First-principles data

Q: What does r2SCAN fit to orders give for CrMnZnO4 (C2/c) (transition: Néel)?
A: The mean-field T_N from exchange constants fitted to magnetic orderings is 229 K, the Weiss temperature θ from a fit to spin-configuration energies is -197 K, the width of the magnon spectrum from mapping the energies of magnetic orders onto a spin model is 38 meV and the magnon velocity vm by energy-mapping analysis is 9.3 km/s.
In experiments on CrMnZnO4 (spinel), the Curie-Weiss temperature is -268 K.

Q: What does r2SCAN+U fit to orders give for ZnMnF4 (I41md) (transition: Néel)?
A: The mean-field T_N from exchange constants fitted to magnetic orderings is 32 K, the Weiss temperature θ from a fit to spin-configuration energies is -38 K, the width of the magnon spectrum from mapping the energies of magnetic orders onto a spin model is 3 meV and the magnon velocity vm by energy-mapping analysis is 1.2 km/s.
As measured, Mn0.5Zn0.5F2 (alloy, rutile, P42/mnm) has a Curie-Weiss temperature of -49.5 K (Curie-Weiss fit 76-295 K, magnetic susceptibility).

Task: estimate the r2SCAN+rVV10 fit to orders result for Co5Se4I2 (P-4m2) (transition: Néel).
Answer: mean-field T_N from exchange constants fitted to magnetic orderings 515 K, Weiss temperature θ from a fit to spin-configuration energies -1004 K and width of the magnon spectrum from mapping the energies of magnetic orders onto a spin model 117 meV

Q: What does r2SCAN+U fit to orders give for Pb2FeTaO6 (lead ferrotantalate) (Amm2) (transition: Néel)?
A: The mean-field T_N from exchange constants fitted to magnetic orderings is 934 K, the Weiss temperature θ from a fit to spin-configuration energies is -1049 K, the width of the magnon spectrum from mapping the energies of magnetic orders onto a spin model is 98 meV and the magnon velocity vm by energy-mapping analysis is 36.6 km/s.

Task: estimate the r2SCAN fit to orders result for Rh2CoSe4 (Fd-3m) (transition: Néel).
Answer: mean-field T_N from exchange constants fitted to magnetic orderings 459 K, Weiss temperature θ from a fit to spin-configuration energies -576 K, width of the magnon spectrum from mapping the energies of magnetic orders onto a spin model 77 meV and magnon velocity vm by energy-mapping analysis 41.5 km/s

Task: estimate the r2SCAN fit to orders, mean field result for MnSrP2 (Cmme) (transition: Néel).
Answer: mean-field T_N from exchange constants fitted to magnetic orderings 1510 K

Task: estimate the r2SCAN fit to orders, mean field result for CuMn2LiP2 (P-4m2) (transition: Néel).
Answer: mean-field T_N from exchange constants fitted to magnetic orderings 1426 K

Q: What does r2SCAN+U+rVV10 fit to orders, mean field give for Mn2Sr2O5 (Pbam)?
A: The mean-field T_N from exchange constants fitted to magnetic orderings is 529 K.

Q: What does r2SCAN+U fit to orders, mean field give for CoF3 (cobaltic fluoride) (C2/c) (transition: Néel)?
A: The mean-field T_N from exchange constants fitted to magnetic orderings is 522 K.

Q: What does r2SCAN fit to orders, mean field give for thiospinel CoRh2S4 (Fd-3m) (transition: Néel)?
A: The mean-field T_N from exchange constants fitted to magnetic orderings is 421 K.

Q: What does r2SCAN+rVV10 fit to orders, mean field give for Sr3CrSbO3 (P63/m) (transition: Néel)?
A: The mean-field T_N from exchange constants fitted to magnetic orderings is 1248 K.

Task: estimate the r2SCAN+U fit to orders result for WCoBaO6 (P312) (transition: Néel).
Answer: mean-field T_N from exchange constants fitted to magnetic orderings 9 K, Weiss temperature θ from a fit to spin-configuration energies 0.0 K, width of the magnon spectrum from mapping the energies of magnetic orders onto a spin model 7 meV and magnon velocity vm by energy-mapping analysis 2.0 km/s

Q: What does r2SCAN+U+rVV10 fit to orders, mean field give for NaFeCl4 (sodium tetrachloroferrate(III)) (P2_12_12_1)?
A: The mean-field T_N from exchange constants fitted to magnetic orderings is 17 K.

Q: What does r2SCAN+U fit to orders give for MnBaO2 (P2_1/c) (transition: Néel)?
A: The mean-field T_N from exchange constants fitted to magnetic orderings is 640 K, the Weiss temperature θ from a fit to spin-configuration energies is -689 K, the width of the magnon spectrum from mapping the energies of magnetic orders onto a spin model is 65 meV and the magnon velocity vm by energy-mapping analysis is 21.0 km/s.

Q: What does r2SCAN+U+rVV10 fit to orders, mean field give for WCrCsCl6 (Cm) (transition: Néel)?
A: The mean-field T_N from exchange constants fitted to magnetic orderings is 492 K.

Task: estimate the r2SCAN+rVV10 fit to orders result for MgMnS2 (Imm2) (transition: Néel).
Answer: mean-field T_N from exchange constants fitted to magnetic orderings 407 K, Weiss temperature θ from a fit to spin-configuration energies -589 K, width of the magnon spectrum from mapping the energies of magnetic orders onto a spin model 44 meV and magnon velocity vm by energy-mapping analysis 20.3 km/s

Q: What does r2SCAN+rVV10 fit to orders, mean field give for RbMnP (P4/nmm) (transition: Néel)?
A: The mean-field T_N from exchange constants fitted to magnetic orderings is 1394 K.

Task: estimate the r2SCAN+U+rVV10 fit to orders, mean field result for FeAgOBr2 (P2_1/c) (transition: Néel).
Answer: mean-field T_N from exchange constants fitted to magnetic orderings 686 K

Q: What does r2SCAN+U fit to orders, mean field give for BaNi2(PO4)2 (R-3) (transition: Néel)?
A: The mean-field T_N from exchange constants fitted to magnetic orderings is 23 K.

Q: What does r2SCAN+U fit to orders, mean field give for perovskite potassium vanadium trifluoride (Pm-3m) (transition: Néel)?
A: The mean-field T_N from exchange constants fitted to magnetic orderings is 140 K.

Q: What does r2SCAN+U fit to orders, mean field give for Fe2Ca3O5Cl2 (I4/mmm) (transition: Néel)?
A: The mean-field T_N from exchange constants fitted to magnetic orderings is 1189 K.

Task: estimate the r2SCAN+U fit to orders, mean field result for Ti2Ni2Cs4O9 (C2) (transition: Néel).
Answer: mean-field T_N from exchange constants fitted to magnetic orderings 1040 K

Task: estimate the r2SCAN+U fit to orders, mean field result for NiAc2O4 (I4/mmm) (transition: Néel).
Answer: mean-field T_N from exchange constants fitted to magnetic orderings 451 K

Q: What does r2SCAN+rVV10 fit to orders, mean field give for PtCo2S3 (P4_2/mmc)?
A: The mean-field T_N from exchange constants fitted to magnetic orderings is 571 K.